Computed values

When Zr$_{3}$SeS$_{5}$ (space group R3) ((0001) in-plane biaxial strain of +0.5%) is calculated with r²SCAN+D3(BJ) (remark: without LO-TO splitting), the top zone-centre optical mode is 320 cm^-1.
We ran HSE06 on beta-ZrSi (remark: without LO-TO splitting) and found that its top zone-centre optical mode is 403 cm^-1.
We ran PBEsol on Al$_{4}$AgSi (space group R-3m) (remark: without LO-TO splitting) and found that its top zone-centre optical mode is 340 cm^-1.
When Al$_{6}$Ga$_{3}$ZrHf$_{2}$ (space group Fmmm) is calculated with PBEsol (remark: without LO-TO splitting), the top zone-centre optical mode is 339 cm^-1.